Simulation summary

1. low-cristobalite SiO₂(101) carrying 4.9 single (Q³) SiOH groups per 100 Å², reaction O-AlMe2* + glycol → O-AlMe(OCH2CH2OH)* + CH4 (co-reactant's ligand exchange; following O-H* + AlMe3 → O-AlMe2* + CH4; the grafted Al is bonded to one O and one OH of the surface), calculated in a cell of 1.63 square nanometers: r2SCAN+rVV10 d(Al–O) of the new bond in the product 1.74 Å, d(H–O) of the new bond in the product 1.00 Å